DFT results

DFT-PBEsol gives orthorhombic BaPbTi$_2$O$_6$ in Pmm2, orthorhombic a computed E$_g$ of 1.9 eV.
BEEF-vdW gives IrIn5 in I4/mcm a N(E) within ~0.4 eV of E$_F$ of 0.370 states/eV per atom.